Calculated properties

LiB3S5 [P1] by DFT (PBEsol) → hole mass (harmonic mean over directions) 1.247 m_e
AsNO [I2<sub>1</sub>2<sub>1</sub>2<sub>1</sub>, No. 24] by r2SCAN-L → hole mass (harmonic mean over directions) 2.235 m_e
Co<sub>8</sub>P<sub>8</sub>Te<sub>5</sub>Se<sub>3</sub> [P1, No. 1], -2% (001) biaxial strain by DFT (r2SCAN) → hole mass (harmonic mean over directions) 0.466 m_e, energy relative to the unstrained cell 14.03 meV/atom, mean in-plane stress, positive in tension -7.308 GPa
tantalum pentoxide [Pbam, No. 55], ε_[100] = -2%, uniaxial by mBJ (remark: doubtful) → hole mass (harmonic mean over directions) 5.091 m_e
Ba<sub>3</sub>SrW<sub>2</sub>O<sub>6</sub>F<sub>8</sub> [P1, No. 1] by DFT (r2SCAN) (remark: doubtful) → hole mass (harmonic mean over directions) 2.799 m_e
BaSrPt<sub>2</sub>O<sub>6</sub> [P3m1, No. 156] by DFT (r2SCAN) → hole mass (harmonic mean over directions) 2.339 m_e
CdPb<sub>4</sub>Te<sub>5</sub> [I4/mmm, No. 139] by vdW-DF3-opt1 (remark: doubtful: the gap is so narrow that the bands may be inverted) → hole mass (harmonic mean over directions) 0.159 m_e
indium monosulfide [Pnnm, No. 58], ε_[001] = +0.5%, uniaxial by PBEsol+D3(BJ) → hole mass (harmonic mean over directions) 0.648 m_e